Calculated properties

* Ba3ZnSb2O9 (P63/mmc): HSE06+D3 high-frequency dielectric constant 3.77
* rutile tin dioxide: BLYP high-frequency dielectric constant 5.10 [observed: electronic permittivity 4 (rutile, directional average)]
* Sr3Ga3TaSi2O14 (P321): PBEsol high-frequency dielectric constant 3.49
* magnesite (magnesium carbonate) (R-3c), on the r2SCAN+rVV10 structure: r2SCAN high-frequency dielectric constant 2.67